Simulation summary

Calculations on intact adsorbed acetylacetone (enol) on adsorbate-free Mo (110) facet (surface coverage 0.89 nm⁻²) with r²SCAN on r²SCAN+rVV10 geometries yield a work function after adsorption of 3.71 eV.
Calculations on intact adsorbed AlMe2(OiPr) on bare TiN(100) surface (surface coverage 0.86 nm⁻²) with r²SCAN on r²SCAN+rVV10 geometries yield a work function after adsorption of 2.66 eV.
Calculations on intact adsorbed SF4 on bare Ru(0001) (coverage 0.99 per nm²) with r²SCAN on r²SCAN+rVV10 geometries (remark: at best metastable, as a reacted form is lower) yield a work function after adsorption of 5.68 eV.
Calculations on intact adsorbed N2H4 on clean NiSi(010) surface (indexed in Pnma with b as the shortest axis) (surface coverage 0.89 nm⁻²) with r²SCAN on r²SCAN+rVV10 geometries (remark: the thin slab distorts; the surface is metastable, as it has a lower form; at best metastable, as a reacted form is lower) yield a work function after adsorption of 4.33 eV.
Calculations on intact adsorbed SiHMe3 on Ir(111), with a quarter layer of O in fcc hollows (2×2) (coverage 0.98 per nm²) with r²SCAN on r²SCAN+rVV10 geometries (remark: at best metastable, as a reacted form is lower) yield a work function after adsorption of 4.57 eV.
With r²SCAN on r²SCAN+rVV10 geometries, we obtain for intact adsorbed ZrCp(NMe2)3 on adsorbate-free CoSi<sub>2</sub>(111) cut to expose an intact Si-Co-Si sandwich layer (surface coverage 0.91 nm⁻²) a work function after adsorption of 3.28 eV.
With r²SCAN on r²SCAN+rVV10 geometries, we obtain for intact adsorbed Ni(CO)4 on bare NiAl(110) surface (surface coverage 1.08 nm⁻²) (remark: partly dissociated, with a bond stretched by over 18%; at best metastable, as a reacted form is lower) a work function after adsorption of 5.07 eV.
With r²SCAN on r²SCAN+rVV10 geometries, we obtain for intact adsorbed NH on adsorbate-free Cu (111) facet (surface coverage 1.14 nm⁻²) a work function after adsorption of 4.62 eV.
With r²SCAN on r²SCAN+rVV10 geometries, we obtain for the adsorbed product of the step MoO2Cl2 → MoOCl2* + O* on adsorbate-free Pt (111) facet (surface coverage 0.94 nm⁻²) (remark: the program warned about the relaxation's electronic state; the product may have lower forms) a work function after adsorption of 5.82 eV.
Calculations on intact adsorbed CO2 on adsorbate-free W (110) facet (surface coverage 0.88 nm⁻²) with r²SCAN on r²SCAN+rVV10 geometries (remark: at best metastable, as a reacted form is lower) yield a work function after adsorption of 5.12 eV.
With r²SCAN on r²SCAN+rVV10 geometries, we obtain for intact adsorbed HBr on bare C54-TiSi2(001) (coverage 0.64 per nm²) (remark: the thin slab distorts; the surface is metastable, as it has a lower form; at best metastable, as a reacted form is lower) a work function after adsorption of 3.52 eV.
With r²SCAN on r²SCAN+rVV10 geometries, we obtain for intact adsorbed SiH2(NMe2)2 on bare RuAl(110) surface (surface coverage 1.00 nm⁻²) (remark: at best metastable, as a reacted form is lower) a work function after adsorption of 3.96 eV.
With r²SCAN on r²SCAN+rVV10 geometries, we obtain for reacted MgCp2 (split into C5H5Mg (on Co) and C5H5 (on Co)) on adsorbate-free Co (0001) facet (surface coverage 1.19 nm⁻²) (remark: other products may be lower) a work function after adsorption of 4.24 eV.
With r²SCAN on r²SCAN+rVV10 geometries, we obtain for intact adsorbed H2S on bare Rh(111) (coverage 1.01 per nm²) (remark: at best metastable, as a reacted form is lower) a work function after adsorption of 4.38 eV.
With r²SCAN on r²SCAN+rVV10 geometries, we obtain for intact adsorbed EtOH on adsorbate-free Al (111) facet (surface coverage 0.91 nm⁻²) a work function after adsorption of 3.16 eV.
Calculations on intact adsorbed HCOOH on uncovered, distorted (100) face of TaN in its cubic phase (surface coverage 0.65 nm⁻²) with r²SCAN on r²SCAN+rVV10 geometries (remark: the thin slab distorts; the surface is metastable, as it has a lower form; at best metastable, as a reacted form is lower) yield a work function after adsorption of 3.28 eV.